Calculated properties

Calculations on an O atom (neighbours Zn at 1.91 Å (which has 4 O), In at 2.09 Å (5 O), In at 2.11 Å (5 O); 2.46 Å from the defect) at an O vacancy (charge 0; the missing O was bonded to 2 In and 1 Ga; nearest metals Ga at 1.5 Å, In at 1.7 Å, In at 2.5 Å, Ga at 2.8 Å and Zn at 3.1 Å) in amorphous phase of In-Ga-Zn-O with 2:3:1 cation stoichiometry with LAK with a full core hole on r2SCAN geometries (remark: such values missed their lab check; a learned potential made the glass) yield a shift of the onset of the O K-edge absorption (relative to the same atom without the defect) of 0.09 eV and a shift of the centroid of the O K-edge absorption (relative to the same atom without the defect) of -0.19 eV. Calculations on interstitial H in non-crystalline Sn-Zn oxide of metal ratio Sn:Zn = 1:1 (155-atom supercell, sample 3) with HISS (remark: a learned potential made the glass; not checked against measurements) yield a transition level below conduction band (+1/-1, between each charge's most stable site, counting only the hydride at -1) of -0.79 eV and a transition level below conduction band (+1/-1, between each charge's most stable site) of 0.07 eV. With PBEsol, we obtain for manganese diffusion along the (10$\bar{1}$2)[1$\bar{2}$10] symmetric tilt grain boundary in hexagonal close-packed ruthenium (remark: the same calculation in r2SCAN missed its lab check) a migration barrier of the pair of substitutional Mn and a vacancy on Ru sites (along [1-210]) of 2.72 eV, a migration barrier of the pair of substitutional Mn and a vacancy on Ru sites (along [10-1-1]) of 2.93 eV and a migration barrier of the Mn interstitial or interstitialcy (along [1-210]) of 0.67 eV. Calculations on polar orthorhombic (Pca21) Hf0.5Zr0.5O2 with Sr on 3.12% of the cation sites, compensating vacancies on 1.56% of the O sites and uncompensated vacancies on 1.56% of the O sites (stress-free, one quasi-random Zr16Hf15SrO62 cell, single domain, axis 1 the long one and 3 along the polarization as counted from fluorite) with HSE06 (remark: not checked against measurements) yield an elastic constant C44 of 84 GPa, an elastic constant C55 of 72 GPa and an elastic constant C66 of 113 GPa.